[DFT-PBEsol] single cobalt adatom on Ru(0001) whose surface layer is a quarter Al (remark: the added element's arrangement is assumed): distance to the nearest Ru atom (at its lowest site) = 2.32 Å, height above the clean surface's outermost atom (at its lowest site) = 1.48 Å, Bader charge (at its lowest site) = 0.09 e, magnitude of its Hirshfeld spin moment (at its lowest site) = 1.70 μB